Simulation summary

Crystal & Symmetry & System & Theory & Remark & Result \\
\hline
Sr2SnBiO6 & Fm-3m & - & HSE06 & doubtful: it includes the strain energy of another functional's geometry & energy of formation -1.95 eV/atom \\
HgC4N2H4Br2 & C2/m & - & r²SCAN & doubtful & lattice constant b 7.858 Å; mean distance to the nearest neighbour 1.479 Å \\
Ba3InO & R-3m & Pb substitutional on In (Pb_{In}), substituted fraction x = 1/7 & r²SCAN+SOC & - & density of states within about 0.4 eV of the Fermi level 0.689 states/eV per atom \\
ScCo4Al8 & Immm & Hg substitutional on Al (Hg_{Al}) (next to 5 Al, 4 Co and 1 Sc), substituted fraction x = 1/16 & PET-OMAD-S (machine-learned potential) & - & substitution energy 1.18 eV \\
(0001) Fe4Ni surface & R-3m & 10.0 Å slab & r²SCAN & - & work function 4.76 eV \\
SrRh2As2 & I4/mmm & - & r²SCAN & - & density of states within about 0.4 eV of the Fermi level 0.671 states/eV per atom \\
AuSnAs & - & (11-20) surface slab, thickness ≈ 8 Å, indices referred to the ordered cell, Ag substituted for the outermost Au & PBEsol & - & mean distance to the nearest neighbour 2.656 Å; height between the outermost atoms 5.745 Å; distance from a replaced site to the nearest atom of the rest of the film 2.630 Å \\
ScMn4Al8 & I4/mmm & neutral Mn vacancy (V_{Mn}), 26 atoms/cell & HSE06 & - & density of states within about 0.4 eV of the Fermi level 0.395 states/eV per atom \\
Pt2PdIn4 & - & (10-11) surface slab, thickness ≈ 7 Å, indices referred to the ordered cell, Ga substituted for the outermost In & PBEsol & - & work function 4.52 eV \\
CuSnSb & F-43m & Cd substitutional on Cu (Cd_{Cu}), substituted fraction x = 1/8 & PBEsol & doubtful & substitution energy 0.52 eV \\
(100) YPt2Si surface & Pnma & 3.6 Å slab & PBEsol & doubtful & density of states within about 0.2 eV of the Fermi level 0.628 states/eV per atom \\
CoP2O7 & C2 & neutral antisite Co on the P sublattice (Co_{P}), 30 atoms/cell & PBEsol & doubtful: the cell isn't fully relaxed & density of states within about 0.4 eV of the Fermi level 0.447 states/eV per atom; spin polarisation near the Fermi level -24.97 %; net spin moment of the cell 0.931 μB; largest spin moment on one atom 0.601 μB \\
ScVO3 & R3c & - & PBEsol & - & energy of formation -2.97 eV/atom \\
(110) ZrW2MoN2 surface & P4mm & 8.5 Å slab & rev-vdW-DF2 & - & work function 4.17 eV \\
ZrI3 & P-31m & neutral N interstitial, 24-atom cell & TASK & - & net spin moment of the cell 1.001 μB; largest spin moment on one atom 0.319 μB \\
(10-10) Y3PtZn3Si2 surface & P-62m & 17.6 Å slab & LDA & doubtful: it includes the strain energy of another functional's geometry & surface energy 1.60 J/m2 \\
MnCr2O8 & P-3 & - & rVV10 & - & calculated band gap 1.04 eV \\
CsV5Se8 & C2/m & - & HSE06 & - & largest spin moment on one atom 2.035 μB \\
Pd3NiSe6 & R3 & S substitutional on Se (S_{Se}) (site 1 of 2), substituted fraction x = 1/24 & optB88-vdW & doubtful: it includes the strain energy of another functional's geometry & substitution energy -0.38 eV \\
ZnGa6SnN8 & Pm & neutral interstitial Ga (Ga_{i}), 32 atoms/cell & PBEsol & - & calculated gap between filled and empty levels 0.000 eV \\
ordered Hf1.5Ti1.5MoN4 & P2/m & - & r²SCAN & doubtful: the cell and its end members may not have kept one structure & energy of mixing from Ti3MoN4 and Hf3MoN4 in the R-3m structure 12.84 meV/atom \\
InGa4Sb5 & Imm2 & (100) surface, 4.4 Å film & HSE06 & - & calculated band gap 1.54 eV \\
Pd3CuAu4 & Cmmm & - & OFR2 & doubtful: it includes the strain energy of another functional's geometry & energy of formation -0.09 eV/atom \\
LaPtPdAl2 & P4/nmm & - & PBEsol & without LO-TO splitting & top optical phonon 320 cm-1 \\